First-principles data

According to ωB97M-V/SMD//B3LYP-D4, the NH3-aided reaction of Si(OH)3-N(SiH3)2 (SiN cluster model) with liquid water to break the Si-N bond (associative attack at 1 molar etchant, with 3 more water molecules included explicitly) (remark: this method missed its lab check) has a Gibbs energy of the reactant complex relative to the separated reactants (25 °C) of 14.1 kJ/mol, a Gibbs energy of the first transition state relative to the separated reactants (Si-O forms and H transfer, 25 °C) of 58.6 kJ/mol, a Gibbs energy of the intermediate relative to the separated reactants (adduct, 25 °C) of 45.5 kJ/mol, a Gibbs energy of the second transition state relative to the separated reactants (Si-N breaks and H transfer, 25 °C) of 75.0 kJ/mol and a Gibbs energy of the product complex relative to the separated reactants (25 °C) of -0.3 kJ/mol.
According to r2SCAN-D4/SMD//B3LYP-D4, the aqueous cleavage of the Ga-O bond of Ga(OH)2(H2O)-OIn(OH)2(H2O) (a cluster model of an oxide of In, Ga, Zn or Sn, such as IGZO or ITO) by H2O2 (keeping its O-O bond) (3 further explicit waters, etchant at 1 mol/L, a path on which the metal first binds the new group) (remark: this method missed its lab check; includes the metal's uptake of water; the metal may hold too few waters; forms with a further bridge, which can be much lower, were left out) has a Gibbs energy of the reactant complex relative to the separated reactants (25 °C) of -44.2 kJ/mol, a Gibbs energy of the first transition state relative to the separated reactants (Ga-O forms and H transfer, 25 °C) of -30.3 kJ/mol, a Gibbs energy of the intermediate relative to the separated reactants (with the bond whole and a new group other than water on the metal, 25 °C) of -39.7 kJ/mol, a Gibbs energy of the second transition state relative to the separated reactants (Ga-O breaks, 25 °C) of -10.6 kJ/mol and a Gibbs energy of the product complex relative to the separated reactants (25 °C) of -32.7 kJ/mol.
According to ωB97M-V/C-PCM//B3LYP-D4, the aqueous cleavage of the Si-N bond of Si(OPO(OH)2)(OH)2-NHSiH3 (a cluster model of nitride in phosphoric acid) by acid hydrolysis with H3O⁺ (associative attack at 1 molar etchant, with 3 more water molecules included explicitly) (remark: this method missed its lab check) has a Gibbs energy of the reactant complex relative to the separated reactants (25 °C) of 11.2 kJ/mol, a Gibbs energy of the first transition state relative to the separated reactants (Si-O forms, 25 °C) of 26.3 kJ/mol, a Gibbs energy of the first intermediate relative to the separated reactants (adduct, 25 °C) of 4.5 kJ/mol, a Gibbs energy of the second transition state relative to the separated reactants (H transfer, 25 °C) of 11.1 kJ/mol, a Gibbs energy of the second intermediate relative to the separated reactants (adduct, 25 °C) of 6.8 kJ/mol and a Gibbs energy of the third transition state relative to the separated reactants (Si-N breaks, 25 °C) of 18.4 kJ/mol.
At the LC-ωPBE-D3(BJ)/SMD//B3LYP-D4 level, aqueous Si–N bond cleavage by HF2⁻ at a Si(NH2)-NH corner site of the Si4(NH)6 cage model of silicon nitride (other corners H-terminated) (associative attack at 1 molar etchant, with 3 more water molecules included explicitly) (remark: this method missed its lab check) shows a Gibbs energy of the reactant complex relative to the separated reactants (25 °C) of 14.8 kJ/mol, a Gibbs energy of the first transition state relative to the separated reactants (Si-F forms, 25 °C) of 37.3 kJ/mol, a Gibbs energy of the first intermediate relative to the separated reactants (adduct, 25 °C) of -11.5 kJ/mol, a Gibbs energy of the second intermediate relative to the separated reactants (adduct, 25 °C) of -10.8 kJ/mol and a Gibbs energy of the product complex relative to the separated reactants (25 °C) of -79.6 kJ/mol.
According to r2SCAN-D4/SMD//B3LYP-D4, the aqueous scission of the aluminum–oxygen bond in AlF2(H2O)-OAl(OH)2(H2O) (a molecular model for Al2O3) by HF in the presence of H3O⁺ (1 M pre-complexed etchant, +3 explicit H2O, new metal-ligand bond forms first) (remark: this method missed its lab check; includes the metal's uptake of water; the metal may hold too few waters; forms with a further bridge, which can be much lower, were left out) has a Gibbs energy of the reactant complex relative to the separated reactants (25 °C) of -49.9 kJ/mol, a Gibbs energy of the first transition state relative to the separated reactants (Al-F forms, 25 °C) of -9.8 kJ/mol, a Gibbs energy of the intermediate relative to the separated reactants (with the bond whole and a new group other than water on the metal, 25 °C) of -70.8 kJ/mol, a Gibbs energy of the second transition state relative to the separated reactants (Al-O breaks, 25 °C) of -37.8 kJ/mol and a Gibbs energy of the product complex relative to the separated reactants (25 °C) of -47.8 kJ/mol.
At the PBE0-D3(BJ)/SMD//B3LYP-D4 level, the aqueous cleavage of the Si-O bond of Si(OH)3-OSi(OH)F2 (a cluster model of SiO2) by HF with H3O⁺ (3 further explicit waters, etchant at 1 mol/L, its parts already together, associative path) (remark: this method missed its lab check) shows a Gibbs energy of the reactant complex relative to the separated reactants (25 °C) of 17.8 kJ/mol, a Gibbs energy of the first transition state relative to the separated reactants (Si-F forms and 2 H transfers, 25 °C) of 59.0 kJ/mol, a Gibbs energy of the first intermediate relative to the separated reactants (adduct, 25 °C) of 14.6 kJ/mol, a Gibbs energy of the second intermediate relative to the separated reactants (adduct, 25 °C) of 28.5 kJ/mol, a Gibbs energy of the third transition state relative to the separated reactants (Si-O breaks and H transfer, 25 °C) of 38.3 kJ/mol and a Gibbs energy of the product complex relative to the separated reactants (25 °C) of 1.8 kJ/mol.
According to PBE0-D3(BJ)/SMD//B3LYP-D4, OH⁻-induced splitting of In(OH)2(H2O)-PH2 (InP model cluster) at its In–P bond under aqueous conditions (with 3 extra water molecules treated explicitly, 1 mol L⁻¹ etchant, via hydrolysis) (remark: this method missed its lab check; includes the metal's uptake of water; the metal may hold too few waters) has a Gibbs energy of the reactant complex relative to the separated reactants (25 °C) of -38.9 kJ/mol, a Gibbs energy of the first transition state relative to the separated reactants (In-O forms and In-P breaks, 25 °C) of 78.5 kJ/mol, a Gibbs energy of the intermediate relative to the separated reactants (with the bond broken and no new group other than water on the metal, 25 °C) of 57.7 kJ/mol, a Gibbs energy of the second transition state relative to the separated reactants (H transfer, 25 °C) of 58.8 kJ/mol and a Gibbs energy of the product complex relative to the separated reactants (25 °C) of 4.1 kJ/mol.
According to ωB97M-V/SMD//B3LYP-D4, the breaking of the Si-N bond by H2PO4⁻(aq) in SiN_x modeled as the cluster Si(NHSiH3)3-NH2 (associative attack at 1 molar etchant, with 3 more water molecules included explicitly) (remark: this method missed its lab check) has a Gibbs energy of the reactant complex relative to the separated reactants (25 °C) of 17.0 kJ/mol, a Gibbs energy of the first transition state relative to the separated reactants (Si-O forms, 25 °C) of 36.9 kJ/mol, a Gibbs energy of the intermediate relative to the separated reactants (adduct, 25 °C) of -10.2 kJ/mol, a Gibbs energy of the second transition state relative to the separated reactants (Si-N breaks, 25 °C) of -8.2 kJ/mol and a Gibbs energy of the product complex relative to the separated reactants (25 °C) of -52.8 kJ/mol.
At the ωB97M-V/C-PCM//B3LYP-D4 level, the GeH2(OH)-SnH3 + HO2⁻ reaction in aqueous solution (Ge–Sn bond oxidation, GeSn cluster model) (3 extra explicit waters, c(etchant) = 1 mol/L, oxidation in one step) (remark: this method missed its lab check) shows a Gibbs energy of the reactant complex relative to the separated reactants (25 °C) of 6.0 kJ/mol, a Gibbs energy of the transition state relative to the separated reactants (Ge-O forms, Sn-O forms, Ge-Sn breaks, O-O breaks and H transfer, 25 °C) of 47.8 kJ/mol and a Gibbs energy of the product complex relative to the separated reactants (25 °C) of -335.2 kJ/mol.
At the LC-ωPBE-D3(BJ)/SMD//B3LYP-D4 level, the aqueous cleavage of the Si-Ge bond of SiH(OH)2-GeH3 (a cluster model of SiGe) by OH⁻ (3 further explicit waters, etchant at 1 mol/L, associative path) (remark: this method missed its lab check) shows a Gibbs energy of the reactant complex relative to the separated reactants (25 °C) of -2.8 kJ/mol, a Gibbs energy of the first transition state relative to the separated reactants (Si-O forms, 25 °C) of 43.6 kJ/mol, a Gibbs energy of the first intermediate relative to the separated reactants (adduct, 25 °C) of 10.6 kJ/mol, a Gibbs energy of the second intermediate relative to the separated reactants (with the bond broken and a new group on the center, 25 °C) of -23.7 kJ/mol, a Gibbs energy of the third transition state relative to the separated reactants (H transfer, 25 °C) of -5.2 kJ/mol and a Gibbs energy of the product complex relative to the separated reactants (25 °C) of -101.7 kJ/mol.
According to r2SCAN-D4/SMD//B3LYP-D4, the aqueous oxidation of the Si-Ge bond of SiH(GeH3)2-GeH3 (a cluster model of SiGe) by HO2⁻ (3 further explicit waters, etchant at 1 mol/L, multistep oxidation) (remark: this method missed its lab check) has a Gibbs energy of the reactant complex relative to the separated reactants (25 °C) of 22.9 kJ/mol, a Gibbs energy of the first transition state relative to the separated reactants (Si-O forms, 25 °C) of 35.0 kJ/mol, a Gibbs energy of the intermediate relative to the separated reactants (adduct, 25 °C) of 16.1 kJ/mol, a Gibbs energy of the second transition state relative to the separated reactants (Ge-O forms, Si-Ge breaks and O-O breaks, 25 °C) of 20.7 kJ/mol and a Gibbs energy of the product complex relative to the separated reactants (25 °C) of -400.9 kJ/mol.
According to ωB97M-V/SMD//B3LYP-D4, the aqueous cleavage of the Ti-N bond of Ti(OH)3-NHTi(OH)3 (a cluster model of the oxidised surface of a nitride of Ti) by H2O2 (keeping its O-O bond) (3 further explicit waters, etchant at 1 mol/L, a path on which the metal first binds the new group) (remark: this method missed its lab check; includes the metal's uptake of water; the metal may hold too few waters; forms with a further bridge, which can be much lower, were left out) has a Gibbs energy of the reactant complex relative to the separated reactants (25 °C) of -7.9 kJ/mol, a Gibbs energy of the first transition state relative to the separated reactants (Ti-O forms, 25 °C) of 1.3 kJ/mol, a Gibbs energy of the first intermediate relative to the separated reactants (with the bond whole and a new group other than water on the metal, 25 °C) of -15.9 kJ/mol, a Gibbs energy of the second transition state relative to the separated reactants (H transfer, 25 °C) of 13.1 kJ/mol, a Gibbs energy of the second intermediate relative to the separated reactants (with the bond whole and a new group other than water on the metal, 25 °C) of -11.7 kJ/mol and a Gibbs energy of the third intermediate relative to the separated reactants (with the bond whole and a new group other than water on the metal, 25 °C) of -64.9 kJ/mol.
At the PBE0-D3(BJ)/SMD//B3LYP-D4 level, the aqueous etch step in which HF breaks the Si-N bond of SiF2-NH in silicon nitride modeled as the ring cluster SiF2NH(SiH2NH)2 (associative attack at 1 molar etchant, with 3 more water molecules included explicitly) (remark: this method missed its lab check) shows a Gibbs energy of the reactant complex relative to the separated reactants (25 °C) of 27.1 kJ/mol, a Gibbs energy of the first transition state relative to the separated reactants (Si-F forms and H transfer, 25 °C) of 54.6 kJ/mol, a Gibbs energy of the first intermediate relative to the separated reactants (adduct, 25 °C) of 18.5 kJ/mol, a Gibbs energy of the second transition state relative to the separated reactants (2 H transfers, 25 °C) of 32.8 kJ/mol, a Gibbs energy of the second intermediate relative to the separated reactants (adduct, 25 °C) of -7.4 kJ/mol and a Gibbs energy of the third transition state relative to the separated reactants (Si-O forms, 25 °C) of 18.0 kJ/mol.
At the ωB97M-V/SMD//B3LYP-D4 level, the aqueous cleavage of the Sn-O bond of Sn(CH3)(OH)2-OSn(OH)2CH3 (a cluster model of a tin-oxo resist) by H2SO4 (3 further explicit waters, etchant at 1 mol/L, its parts already together, a path on which the metal first binds the new group) (remark: this method missed its lab check; includes the metal's uptake of water; the metal may hold too few waters; forms with a further bridge, which can be much lower, were left out) shows a Gibbs energy of the reactant complex relative to the separated reactants (25 °C) of -55.7 kJ/mol, a Gibbs energy of the first transition state relative to the separated reactants (Sn-O forms, 25 °C) of -46.6 kJ/mol, a Gibbs energy of the intermediate relative to the separated reactants (with the bond whole and a new group other than water on the metal, 25 °C) of -86.3 kJ/mol, a Gibbs energy of the second transition state relative to the separated reactants (Sn-O breaks, 25 °C) of -55.6 kJ/mol and a Gibbs energy of the product complex relative to the separated reactants (25 °C) of -57.6 kJ/mol.
At the ωB97M-V/C-PCM//B3LYP-D4 level, HF2⁻ attack on SiH3-OH in aqueous solution with Si–O bond cleavage (associative attack at 1 molar etchant, with 3 more water molecules included explicitly) (remark: this method missed its lab check) shows a Gibbs energy of the reactant complex relative to the separated reactants (25 °C) of 17.6 kJ/mol, a Gibbs energy of the first transition state relative to the separated reactants (Si-F forms and 2 H transfers, 25 °C) of 57.3 kJ/mol, a Gibbs energy of the first intermediate relative to the separated reactants (adduct, 25 °C) of 22.3 kJ/mol, a Gibbs energy of the second transition state relative to the separated reactants (2 H transfers, 25 °C) of 38.4 kJ/mol, a Gibbs energy of the second intermediate relative to the separated reactants (adduct, 25 °C) of 14.5 kJ/mol and a Gibbs energy of the product complex relative to the separated reactants (25 °C) of -7.4 kJ/mol.
At the ωB97M-V/C-PCM//B3LYP-D4 level, the aqueous cleavage of the Si-As bond of Si(OH)3-AsH2 (a cluster model of arsenic-doped silicon) by HF (3 further explicit waters, etchant at 1 mol/L, associative path) (remark: this method missed its lab check) shows a Gibbs energy of the reactant complex relative to the separated reactants (25 °C) of 21.9 kJ/mol, a Gibbs energy of the first transition state relative to the separated reactants (Si-F forms, 25 °C) of 64.3 kJ/mol, a Gibbs energy of the first intermediate relative to the separated reactants (adduct, 25 °C) of 40.3 kJ/mol, a Gibbs energy of the second transition state relative to the separated reactants (Si-As breaks, 25 °C) of 60.4 kJ/mol, a Gibbs energy of the second intermediate relative to the separated reactants (with the bond broken and a new group on the center, 25 °C) of 35.8 kJ/mol and a Gibbs energy of the product complex relative to the separated reactants (25 °C) of -82.6 kJ/mol.
According to LC-ωPBE-D3(BJ)/SMD//B3LYP-D4, the Si–O bond-breaking reaction of the OH⁻ anion with the hafnium silicate cluster Si(OH)3-OHf(OH)3 in water (associative attack at 1 molar etchant, with 3 more water molecules included explicitly) (remark: this method missed its lab check; includes the metal's uptake of water; the metal may hold too few waters; forms with a further bridge, which can be much lower, were left out) has a Gibbs energy of the reactant complex relative to the separated reactants (25 °C) of -77.9 kJ/mol, a Gibbs energy of the first transition state relative to the separated reactants (Si-O forms, 25 °C) of 3.0 kJ/mol, a Gibbs energy of the first intermediate relative to the separated reactants (adduct, 25 °C) of -10.1 kJ/mol, a Gibbs energy of the second intermediate relative to the separated reactants (adduct, 25 °C) of -30.3 kJ/mol, a Gibbs energy of the third transition state relative to the separated reactants (Si-O breaks, 25 °C) of -15.3 kJ/mol and a Gibbs energy of the product complex relative to the separated reactants (25 °C) of -60.9 kJ/mol.
According to PBE0-D3(BJ)/SMD//B3LYP-D4, the aqueous cleavage of the Hf-N bond of Hf(NH2)3-NHHf(NH2)3 (a cluster model of a nitrogen-rich nitride of Hf) by HCl (3 further explicit waters, etchant at 1 mol/L, its parts already together, a path on which the metal first binds the new group) (remark: this method missed its lab check; includes the metal's uptake of water; the metal may hold too few waters; forms with a further bridge, which can be much lower, were left out) has a Gibbs energy of the reactant complex relative to the separated reactants (25 °C) of -408.9 kJ/mol, a Gibbs energy of the intermediate relative to the separated reactants (with the bond whole and a new group other than water on the metal, 25 °C) of -428.2 kJ/mol and a Gibbs energy of the product complex relative to the separated reactants (25 °C) of -382.9 kJ/mol.
At the ωB97M-V/C-PCM//B3LYP-D4 level, the aqueous cleavage of the Si-O bond of Si(OH)2-O in the ring Si(OH)2O(Si(OH)2O)2 (a cluster model of strained SiO2) by H3PO4 (3 further explicit waters, etchant at 1 mol/L, associative path) (remark: this method missed its lab check) shows a Gibbs energy of the reactant complex relative to the separated reactants (25 °C) of 2.2 kJ/mol, a Gibbs energy of the first transition state relative to the separated reactants (Si-O forms and H transfer, 25 °C) of 75.7 kJ/mol, a Gibbs energy of the intermediate relative to the separated reactants (adduct, 25 °C) of 46.8 kJ/mol, a Gibbs energy of the second transition state relative to the separated reactants (Si-O breaks and 3 H transfers, 25 °C) of 74.4 kJ/mol and a Gibbs energy of the product complex relative to the separated reactants (25 °C) of 28.9 kJ/mol.
According to r2SCAN-D4/SMD//B3LYP-D4, HF2⁻-induced splitting of Si(OH)3-OSi(OH)3 (SiO2 model cluster) at its Si–O bond under aqueous conditions (associative attack at 1 molar etchant, with 6 more water molecules included explicitly) (remark: this method missed its lab check) has a Gibbs energy of the reactant complex relative to the separated reactants (25 °C) of -13.3 kJ/mol, a Gibbs energy of the first transition state relative to the separated reactants (Si-F forms, 25 °C) of 33.5 kJ/mol, a Gibbs energy of the intermediate relative to the separated reactants (adduct, 25 °C) of 9.4 kJ/mol, a Gibbs energy of the second transition state relative to the separated reactants (Si-O breaks and H transfer, 25 °C) of 26.4 kJ/mol and a Gibbs energy of the product complex relative to the separated reactants (25 °C) of -8.5 kJ/mol.
At the ωB97M-V/C-PCM//B3LYP-D4 level, Si-H bond cleavage in Si(OSiH3)3-H (cluster model of Si native oxide) by aqueous OH⁻ (associative attack at 1 molar etchant, with 3 more water molecules included explicitly) (remark: this method missed its lab check) shows a Gibbs energy of the reactant complex relative to the separated reactants (25 °C) of 44.3 kJ/mol, a Gibbs energy of the first transition state relative to the separated reactants (Si-O forms and H transfer, 25 °C) of 40.5 kJ/mol, a Gibbs energy of the first intermediate relative to the separated reactants (adduct, 25 °C) of -2.5 kJ/mol, a Gibbs energy of the second transition state relative to the separated reactants (Si-H breaks, 25 °C) of 52.8 kJ/mol, a Gibbs energy of the second intermediate relative to the separated reactants (with the bond broken and a new group on the center, 25 °C) of 20.6 kJ/mol and a Gibbs energy of the third transition state relative to the separated reactants (2 H transfers, 25 °C) of 26.1 kJ/mol.
At the r2SCAN-D4/SMD//B3LYP-D4 level, the aqueous reaction of HF with the hydrogen-terminated Si10 cage that cleaves the SiH2-Si bond at an edge site representing the (100) surface (microsolvated by 3 additional H2O, c(etchant) = 1 mol/L, direct path without an adduct) (remark: this method missed its lab check) shows a Gibbs energy of the reactant complex relative to the separated reactants (25 °C) of 27.2 kJ/mol, a Gibbs energy of the transition state relative to the separated reactants (Si-F forms, Si-Si breaks and 3 H transfers, 25 °C) of 106.6 kJ/mol and a Gibbs energy of the product complex relative to the separated reactants (25 °C) of -11.7 kJ/mol.
At the ωB97M-V/SMD//B3LYP-D4 level, H3PO4-induced Sn–O bond scission in Sn(OH)3-OSi(OH)3 (a cluster representing tin silicate) in water (3 added explicit waters, c(etchant) = 1 mol/L, via initial addition of the new group to the metal) (remark: this method missed its lab check; includes the metal's uptake of water; the metal may hold too few waters; forms with a further bridge, which can be much lower, were left out) shows a Gibbs energy of the reactant complex relative to the separated reactants (25 °C) of -24.5 kJ/mol, a Gibbs energy of the first transition state relative to the separated reactants (Sn-O forms, 25 °C) of -3.5 kJ/mol, a Gibbs energy of the first intermediate relative to the separated reactants (with the bond whole and a new group other than water on the metal, 25 °C) of -69.8 kJ/mol, a Gibbs energy of the second transition state relative to the separated reactants (2 H transfers, 25 °C) of -40.5 kJ/mol, a Gibbs energy of the second intermediate relative to the separated reactants (with the bond whole and a new group other than water on the metal, 25 °C) of -44.8 kJ/mol and a Gibbs energy of the product complex relative to the separated reactants (25 °C) of -53.7 kJ/mol.
At the PBE0-D3(BJ)/SMD//B3LYP-D4 level, aqueous hydrolysis of the Si–O bond in the Hf silicate model cluster Si(OH)3-OHf(OH)3 with the assistance of H3PO4 (associative attack at 1 molar etchant, with 3 more water molecules included explicitly) (remark: this method missed its lab check; includes the metal's uptake of water; the metal may hold too few waters; forms with a further bridge, which can be much lower, were left out) shows a Gibbs energy of the reactant complex relative to the separated reactants (25 °C) of -70.8 kJ/mol, a Gibbs energy of the first transition state relative to the separated reactants (Si-O forms and H transfer, 25 °C) of 15.1 kJ/mol, a Gibbs energy of the first intermediate relative to the separated reactants (adduct, 25 °C) of 6.3 kJ/mol, a Gibbs energy of the second transition state relative to the separated reactants (H transfer, 25 °C) of 9.4 kJ/mol, a Gibbs energy of the second intermediate relative to the separated reactants (adduct, 25 °C) of 15.4 kJ/mol and a Gibbs energy of the product complex relative to the separated reactants (25 °C) of -61.3 kJ/mol.
At the ωB97M-V/SMD//B3LYP-D4 level, water-induced Hf–N bond breaking at an oxidized hafnium nitride surface under aqueous conditions (cluster model: Hf(OH)3-NHHf(OH)3) (extra explicit H2O: 3, medium: pure water, reaction: hydrolysis) (remark: this method missed its lab check; includes the metal's uptake of water; the metal may hold too few waters; forms with a further bridge, which can be much lower, were left out) shows a Gibbs energy of the reactant complex relative to the separated reactants (25 °C) of -149.4 kJ/mol, a Gibbs energy of the transition state relative to the separated reactants (Hf-N breaks, 25 °C) of -99.4 kJ/mol and a Gibbs energy of the product complex relative to the separated reactants (25 °C) of -199.0 kJ/mol.
At the PBE0-D3(BJ)/SMD//B3LYP-D4 level, the aqueous cleavage of the Si-N bond of Si(OH)3-NHSiF3 (a cluster model of silicon nitride) by HF2⁻ (3 further explicit waters, etchant at 1 mol/L, associative path) (remark: this method missed its lab check) shows a Gibbs energy of the reactant complex relative to the separated reactants (25 °C) of 1.0 kJ/mol, a Gibbs energy of the first transition state relative to the separated reactants (Si-F forms and H transfer, 25 °C) of 75.2 kJ/mol, a Gibbs energy of the first intermediate relative to the separated reactants (adduct, 25 °C) of 16.4 kJ/mol, a Gibbs energy of the second transition state relative to the separated reactants (2 H transfers, 25 °C) of 27.3 kJ/mol, a Gibbs energy of the second intermediate relative to the separated reactants (adduct, 25 °C) of 16.6 kJ/mol and a Gibbs energy of the third transition state relative to the separated reactants (2 H transfers, 25 °C) of 44.7 kJ/mol.
According to r2SCAN-D4/SMD//B3LYP-D4, the aqueous-phase scission of the Si-O linkage by NH2O⁻ in the Si(CH3)(OH)2-OSiH3 cluster representing an organosilicate low-κ dielectric (associative attack at 1 molar etchant, with 3 more water molecules included explicitly) (remark: this method missed its lab check) has a Gibbs energy of the reactant complex relative to the separated reactants (25 °C) of -28.3 kJ/mol, a Gibbs energy of the first transition state relative to the separated reactants (Si-O forms, 25 °C) of 20.9 kJ/mol, a Gibbs energy of the intermediate relative to the separated reactants (adduct, 25 °C) of 13.0 kJ/mol, a Gibbs energy of the second transition state relative to the separated reactants (Si-O breaks, 25 °C) of 32.6 kJ/mol and a Gibbs energy of the product complex relative to the separated reactants (25 °C) of -17.1 kJ/mol.
At the ωB97M-V/C-PCM//B3LYP-D4 level, Si–N bond scission in Si(OH)3-NHCH3, a molecular model of SiCN, via acidic hydrolysis with H3O⁺ in water (associative attack at 1 molar etchant, with 3 more water molecules included explicitly) (remark: this method missed its lab check) shows a Gibbs energy of the reactant complex relative to the separated reactants (25 °C) of -26.9 kJ/mol, a Gibbs energy of the first transition state relative to the separated reactants (Si-O forms, 25 °C) of -22.9 kJ/mol, a Gibbs energy of the intermediate relative to the separated reactants (adduct, 25 °C) of -23.5 kJ/mol, a Gibbs energy of the second transition state relative to the separated reactants (Si-N breaks and H transfer, 25 °C) of 14.3 kJ/mol and a Gibbs energy of the product complex relative to the separated reactants (25 °C) of -94.6 kJ/mol.
At the LC-ωPBE-D3(BJ)/SMD//B3LYP-D4 level, the aqueous cleavage of the Si-O bond of Si(OPO(OH)2)(OSiH3)2-OSiH3 (a cluster model of SiO2) by H3PO4 (associative attack at 1 molar etchant, with 3 more water molecules included explicitly) (remark: this method missed its lab check) shows a Gibbs energy of the reactant complex relative to the separated reactants (25 °C) of -10.7 kJ/mol, a Gibbs energy of the first intermediate relative to the separated reactants (adduct, 25 °C) of 17.2 kJ/mol, a Gibbs energy of the second intermediate relative to the separated reactants (adduct, 25 °C) of 27.3 kJ/mol, a Gibbs energy of the third intermediate relative to the separated reactants (adduct, 25 °C) of 21.1 kJ/mol, a Gibbs energy of the third transition state relative to the separated reactants (Si-O breaks, 25 °C) of 32.7 kJ/mol and a Gibbs energy of the product complex relative to the separated reactants (25 °C) of -3.5 kJ/mol.
At the LC-ωPBE-D3(BJ)/SMD//B3LYP-D4 level, HF2⁻-induced splitting of ZrF3-OZr(OH)3 (ZrO2 model cluster) at its Zr–O bond under aqueous conditions (3 added explicit waters, c(etchant) = 1 mol/L, via initial addition of the new group to the metal) (remark: this method missed its lab check; includes the metal's uptake of water; the metal may hold too few waters; forms with a further bridge, which can be much lower, were left out) shows a Gibbs energy of the reactant complex relative to the separated reactants (25 °C) of -75.8 kJ/mol, a Gibbs energy of the first transition state relative to the separated reactants (Zr-F forms and H transfer, 25 °C) of -58.3 kJ/mol, a Gibbs energy of the first intermediate relative to the separated reactants (with the bond whole and a new group other than water on the metal, 25 °C) of -128.8 kJ/mol, a Gibbs energy of the second transition state relative to the separated reactants (Zr-F forms and H transfer, 25 °C) of -85.0 kJ/mol, a Gibbs energy of the second intermediate relative to the separated reactants (with the bond whole and a new group other than water on the metal, 25 °C) of -155.5 kJ/mol and a Gibbs energy of the third transition state relative to the separated reactants (2 H transfers, 25 °C) of -123.7 kJ/mol.
At the r2SCAN-D4/SMD//B3LYP-D4 level, the aqueous oxidation of the Si-Si bond of Si(OSiH3)(SiH3)2-SiH3 (a cluster model of silicon under its native oxide) by peracetic acid (extra explicit H2O: 3, etchant: 1 mol/L, reaction type: multistep oxidation) (remark: this method missed its lab check) shows a Gibbs energy of the reactant complex relative to the separated reactants (25 °C) of 26.2 kJ/mol, a Gibbs energy of the intermediate relative to the separated reactants (adduct, 25 °C) of 62.4 kJ/mol, a Gibbs energy of the second transition state relative to the separated reactants (Si-O forms, Si-Si breaks, O-O breaks and H transfer, 25 °C) of 60.7 kJ/mol and a Gibbs energy of the product complex relative to the separated reactants (25 °C) of -479.0 kJ/mol.
At the PBE0-D3(BJ)/SMD//B3LYP-D4 level, H3PO4-induced Zr–O bond scission in Zr(OH)3-OSi(OH)3 (a cluster representing zirconium silicate) in water (3 added explicit waters, c(etchant) = 1 mol/L, via initial addition of the new group to the metal) (remark: this method missed its lab check; includes the metal's uptake of water; the metal may hold too few waters; forms with a further bridge, which can be much lower, were left out) shows a Gibbs energy of the reactant complex relative to the separated reactants (25 °C) of -57.0 kJ/mol, a Gibbs energy of the first transition state relative to the separated reactants (Zr-O forms, 25 °C) of -25.3 kJ/mol, a Gibbs energy of the first intermediate relative to the separated reactants (with the bond whole and a new group other than water on the metal, 25 °C) of -76.4 kJ/mol, a Gibbs energy of the second intermediate relative to the separated reactants (with the bond whole and a new group other than water on the metal, 25 °C) of -40.5 kJ/mol, a Gibbs energy of the third transition state relative to the separated reactants (Zr-O breaks, 25 °C) of -27.5 kJ/mol and a Gibbs energy of the product complex relative to the separated reactants (25 °C) of -42.1 kJ/mol.